DFT results

PBEsol run on Ta2Cr3Si (P63/mmc) finished: formation energy from the elements = -0.4 eV per atom
the study of a defect (r2SCAN, against HSE06's band edges) run on tetragonal magnesium germanium arsenide (I-42d, No. 122), Rh at the Ge position finished: energy of formation of the defect with the Fermi energy at the gap centre, in the growth limit that favours it = 2.84 eV